Simulation summary

formula, symmetry, system, functional, remark, result
CaInRh2Si, No. 107, at p = 5 GPa, LDA, -, mean density of states in a window of roughly ±0.2 eV centred on EF 0.420 states/eV per atom
BCu3Mg, No. 221, -, r²SCAN, -, "mean density of states in a window of roughly ±0.2 eV centred on EF 0.304 states/eV per atom; Drude ħω_p (rms average over x, y and z) 5.276 eV; direction-averaged ρλ 12.95 10⁻¹⁶ Ω m²"
CoNiP, No. 129, -, PBEsol, -, mean density of states in a window of roughly ±0.2 eV centred on EF 0.245 states/eV per atom; modulus of rigidity (Hill average) 80.61 GPa; VRH Young's modulus 216.2 GPa; elastic modulus C11 330.6 GPa; elastic modulus C12 161.2 GPa; elastic modulus C13 154.9 GPa
trinickel nitride, No. 182, ε_biax = +2.4% in the (10-10) plane, r2SCAN+rVV10, -, mean density of states in a window of roughly ±0.2 eV centred on EF 0.572 states/eV per atom; strain energy 10.28 meV/atom; average in-plane stress (σxx + σyy)/2 (tensile > 0) 6.979 GPa
Ca3Cu2, No. 71, -, r²SCAN, -, "mean density of states in a window of roughly ±0.2 eV centred on EF 0.705 states/eV per atom; Drude ħω_p (rms average over x, y and z) 4.435 eV; direction-averaged ρλ 14.80 10⁻¹⁶ Ω m²"
InNiSi2Y, No. 119, -, PBEsol, -, mean density of states in a window of roughly ±0.2 eV centred on EF 0.405 states/eV per atom; modulus of rigidity (Hill average) 27.82 GPa; VRH Young's modulus 76.97 GPa; elastic modulus C11 168.1 GPa; elastic modulus C12 82.38 GPa; elastic modulus C13 78.85 GPa
AgGa2V, No. 123, -, WC, -, mean density of states in a window of roughly ±0.2 eV centred on EF 0.463 states/eV per atom
MoZr5, No. 65, -, HSE06, -, mean density of states in a window of roughly ±0.2 eV centred on EF 0.848 states/eV per atom
Ge3SiVW, No. 38, -, LDA, -, mean density of states in a window of roughly ±0.2 eV centred on EF 0.369 states/eV per atom
In2Se, P-3m1, on the lattice of In2Te, r2SCAN-L, -, mean density of states in a window of roughly ±0.2 eV centred on EF 0.137 states/eV per atom
InMgScY, No. 216, -, r²SCAN, -, "mean density of states in a window of roughly ±0.2 eV centred on EF 0.713 states/eV per atom; avg. Fermi velocity vF 2.986 10⁵ m/s; Drude ħω_p (rms average over x, y and z) 2.828 eV; direction-averaged ρλ 20.83 10⁻¹⁶ Ω m²"
InSc2Zn, No. 63, -, HSE06, "doubtful: the cells may differ in a second way, such as a distortion that only some of them made, so their differences needn't come from the stated change", mean density of states in a window of roughly ±0.2 eV centred on EF 0.528 states/eV per atom